Calculated properties

We ran r2SCAN+D3(BJ) on Bi incorporated on the Sn sublattice (Bi<sub>Sn</sub>) (site 1 of 3) in ordered Sn<sub>0.375</sub>Ge<sub>0.625</sub> in No. 25 (1 in 12) and found that its substitution energy E<sub>sub</sub> is 1.0 eV.
We ran HISS on a 2D slab of USb<sub>2</sub>O<sub>6</sub> in No. 12 (2 layers) and found that its calculated smallest valence-to-conduction band gap at the same k-point is 3.855 eV.
When a neutral Ru-on-Pd antisite defect (Ru<sub>Pd</sub>) in ZrRuPdGa in No. 119 (32-atom cell) is calculated with hybrid DFT (HSE06), the DOS near E<sub>F</sub> (about ±0.4 eV) is 0.275 states/eV per atom.
When Co incorporated on the Sn sublattice (Co<sub>Sn</sub>) in cubic perovskite BaSnO<sub>3</sub> (1 in 8) is calculated with DFT (r2SCAN), the substitution energy E<sub>sub</sub> is 3.6 eV.